Computed values

Crystal, Symmetry, Theory, Result
Ca2Au4InGa3, P-4m2, r²SCAN, nearest neighbours (Au–Ga) 2.49 Å; nearest neighbours (Au–In) 2.73 Å; nearest neighbours (Ca–Au) 3.33 Å
K3Be2F8, R-3m, r²SCAN, nearest neighbours (Be–F) 1.54 Å; nearest neighbours (K–F) 2.65 Å
PtAgIn4, No. 123, r²SCAN, nearest neighbours (Pt–In) 2.78 Å; nearest neighbours (Ag–In) 2.84 Å
Rb2LiPuBr5, No. 36, r²SCAN+rVV10, nearest neighbours (Li–Br) 2.43 Å; nearest neighbours (Pu–Br) 2.94 Å; nearest neighbours (Rb–Br) 3.32 Å
MgZr5In4, No. 123, r²SCAN, nearest neighbours (Zr–In) 3.12 Å; nearest neighbours (In–In) 3.14 Å; nearest neighbours (Mg–Mg) 3.14 Å; nearest neighbours (Zr–Zr) 3.14 Å
CaPt2Al5, No. 71, r²SCAN, nearest neighbours (Pt–Al) 2.40 Å; nearest neighbours (Ca–Pt) 3.22 Å
Sr3In2Sn, Cmmm, r²SCAN, nearest neighbours (Sr–In) 3.43 Å; nearest neighbours (Sr–Sn) 3.44 Å
BaAu9Zn3, No. 12, r²SCAN, nearest neighbours (Au–Zn) 2.61 Å; nearest neighbours (Ba–Au) 3.29 Å
BaZnSn2S6, No. 15, r²SCAN+rVV10, nearest neighbours (Zn–S) 2.32 Å; nearest neighbours (Sn–S) 2.38 Å; nearest neighbours (Ba–S) 3.16 Å
In2NbCl4F2, C2/m, r²SCAN+rVV10, nearest neighbours (Nb–F) 1.90 Å; nearest neighbours (Nb–Cl) 2.46 Å; nearest neighbours (In–F) 2.94 Å
La3Pd8Zn, No. 160, r²SCAN, nearest neighbours (Pd–Pd) 2.71 Å; nearest neighbours (Pd–Zn) 2.71 Å; nearest neighbours (La–Pd) 2.99 Å
Y4GaTeS2, P2/m, r²SCAN, nearest neighbours (Y–S) 2.75 Å; nearest neighbours (Y–Ga) 2.87 Å; nearest neighbours (Y–Te) 3.01 Å
YAsS, P4/nmm, r²SCAN, nearest neighbours (As–As) 2.70 Å; nearest neighbours (Y–S) 2.79 Å
AgHg(CO3)2, C2/c, r²SCAN, nearest neighbours (C–O) 1.28 Å; nearest neighbours (Ag–O) 2.14 Å; nearest neighbours (Hg–O) 2.26 Å
NaClO4·H2O, No. 15, r²SCAN, nearest neighbours (H–O) 0.97 Å; nearest neighbours (Cl–O) 1.44 Å; nearest neighbours (Na–O) 2.35 Å
CuFeCm2O6, No. 14, r²SCAN+U, nearest neighbours (Fe–O) 1.98 Å; nearest neighbours (Cu–O) 1.99 Å; nearest neighbours (Cm–O) 2.33 Å
ScRhCu2, No. 123, r²SCAN, nearest neighbours (Cu–Cu) 2.63 Å; nearest neighbours (Sc–Rh) 2.63 Å
LaYCr2C3, No. 8, r²SCAN, nearest neighbours (Cr–C) 1.88 Å; nearest neighbours (Y–C) 2.49 Å; nearest neighbours (La–C) 2.60 Å
C12H16Cl2CuN4O4, No. 14, r²SCAN+rVV10, nearest neighbours (H–Cl) 2.21 Å
Ag2Zn8Al, No. 12, r²SCAN, nearest neighbours (Zn–Zn) 2.67 Å; nearest neighbours (Zn–Al) 2.68 Å; nearest neighbours (Ag–Zn) 2.72 Å
ordered Ta2In0.5Al0.5C, No. 187, r²SCAN, nearest neighbours (Ta–C) 2.18 Å; nearest neighbours (Ta–Al) 2.85 Å; nearest neighbours (Ta–In) 3.02 Å
Na3Ce3PaS8, No. 166, r²SCAN+rVV10, nearest neighbours (Pa–S) 2.74 Å; nearest neighbours (Ce–S) 2.85 Å; nearest neighbours (Na–S) 2.94 Å
Sc5TiAg4, No. 123, r²SCAN, nearest neighbours (Sc–Ag) 2.94 Å; nearest neighbours (Sc–Ti) 3.05 Å
K3Pb2NpTe6, No. 12, r²SCAN+rVV10, nearest neighbours (Np–Te) 3.05 Å; nearest neighbours (Pb–Te) 3.22 Å; nearest neighbours (K–Te) 3.47 Å